Computed values

ZnHg2Se2Te (space group P1) by BEEF-vdW (remark: doubtful: it includes the strain energy of another functional's geometry) -> formation energy referenced to the P31m phases of Hg3Se2Te and Zn3Se2Te 5.925 meV atom⁻¹